crystal	symmetry	functional	result
orthorhombic PbSnS3	Pnma, #62	r²SCAN+rVV10	volume per atom 23.5 Å³ per atom
cubic Ba3Al3N5	P213, #198	r2SCAN	volume per atom 17.9 Å³ per atom
tetragonal Mg2AuIn	P4/mmm, #123	r2SCAN	D_calc 7.42 g/cm3; energy relative to competing phases 23 meV/atom; cohesion energy 2.69 eV atom⁻¹; density of states at the Fermi level 0.33 per eV per atom
ZnIn2Se4	I-4	r²SCAN+rVV10	bulk modulus 38 GPa